Calculated properties

C12H12N2Te2 (P-1, No. 2), P = 3 GPa by HISS+SOC => calculated minimum vertical band gap 2.232 eV
In3Al2Ga2N2As5 (Cm, No. 8) by HSE06 => calculated minimum vertical band gap 0.286 eV
Sb6S2Se2Te5 (C2/m, No. 12) by HSE06+D3(BJ) => calculated minimum vertical band gap 0.657 eV
lithium disulfide (P63/mmc, No. 194) by TPSS => calculated minimum vertical band gap 1.361 eV
wurtsalt ZnZrN2 by DD-RSH-CAM => calculated minimum vertical band gap 4.132 eV
Ga2AsBi (I-42d, No. 122), P = 4.5 GPa by HSE06 => calculated minimum vertical band gap 0.394 eV
Nb2Co2SiGe (P-4m2), +2.4% uniaxial strain along [001], other dimensions held by r²SCAN => calculated minimum vertical band gap 1.504 eV
HfZrGeO6 (P3m1, No. 156) by r2SCAN+rVV10 => calculated minimum vertical band gap 2.719 eV
CoAsO4 (Pnc2, No. 30) by evGW0@PBEsol => calculated minimum vertical band gap 2.247 eV
BTe3O3F15 (P63/m, No. 176), biaxially strained by +1.5% in the (0001) plane by r2SCAN+D3(BJ) => calculated minimum vertical band gap 5.029 eV
WInO4 (P-3m1, No. 164), biaxially strained by -2% in the (10-10) plane by mBEEF => calculated minimum vertical band gap 4.163 eV
LiLuCl4 (I41/a), +2.4% biaxial strain in the (100) plane by SCAN => calculated minimum vertical band gap 5.229 eV